Task: estimate the r²SCAN result for a Ga atom (bonded to 4 O at 1.76 to 1.99 Å) in amorphous oxide with a metal composition of In:Ga:Zn = 1:4:1 (quenched structure 7, no defects) (remark: such values missed their lab check; a learned potential made the glass; the sign means little, as η is near 1).
Answer: gallium-71 quadrupolar coupling C_Q -35.9 MHz and electric field gradient asymmetry parameter 0.91